Calculated properties

Ti3CNS in P-3m1 / r2SCAN / plasma energy 2.84 eV / Fermi velocity v_F (rms) 3.05 ×10⁵ m/s / resistivity–mean free path product (ρλ) 20.5 ×10⁻¹⁶ Ω m² / smallest intraband plasma frequency 2.71 eV / plasma frequency along the direction where it is highest 3.10 eV / ρλ along the most favorable axis 18.3 ×10⁻¹⁶ Ω m²
Y6Ir2AuTe3 in C2/m / r2SCAN+rVV10 / wavelength of the dip in R(λ) 610 nm / reflectivity at the bottom of the spectral dip 26 %
C12H9AgN4O3 in P-1 / HSE06 / calculated smallest direct band-gap energy E_g,dir 3.52 eV / calculated fundamental gap including spin–orbit effects 3.46 eV
La6As3P2O in C2/m / r2SCAN+rVV10 / As 4p PDOS per atom integrated over occupied states 3.7 / normalized first moment of the occupied As 4p projected density of states about E_F -2.15 eV / P 3p PDOS per atom integrated over occupied states 3.8 / normalized first moment of the occupied P 3p projected density of states about E_F -2.34 eV / O 2p PDOS per atom integrated over occupied states 4.9 / normalized first moment of the occupied O 2p projected density of states about E_F -3.98 eV
La2FeCoGe2C in Cm / r2SCAN / bulk modulus B_0 84 GPa
Ti5Co2 in C2/c / r2SCAN / wavelength of the dip in R(λ) 550 nm / reflectivity at the bottom of the spectral dip 53 %
chromium trifluoride (CrF3) in C2/m / r2SCAN+U+rVV10 / saturation magnetic polarisation J_s 0.71 T
RuRh6Pd in P4/mmm / r2SCAN / average net Bader charge per Ru atom 0.26 e / average net Bader charge per Rh atom -0.03 e / average net Bader charge per Pd atom -0.10 e